Calculated properties

Q: What does EAM (force field) give for tetragonal Al₄Ti (I4/mmm, tetragonal)?
A: The volume is 16.9 Å³/atom.